We ran RPBE on a 2D sheet of HgGeTe2 (-1.2% in-plane biaxial strain) (remark: doubtful) and found that its electron affinity is 4.9 eV.
We ran DFT (r2SCAN) on cubic CeOS (space group F-43m, No. 216) and found that its hole mass (harmonic mean over directions) is 1.241 m_e.